First-principles data

Zr3VCo2 [Fmm2, orthorhombic] by r²SCAN (remark: doubtful: the cell and its end members may not have kept one structure) -> energy of mixing from V2Co and Zr2Co in the I4/mcm structure 100.7 meV/atom
ZrV3Co2 [Fmm2, orthorhombic] by TPSS (remark: doubtful: it includes the strain energy of another functional's geometry) -> energy of mixing from V2Co and Zr2Co in the I4/mcm structure 79.39 meV/atom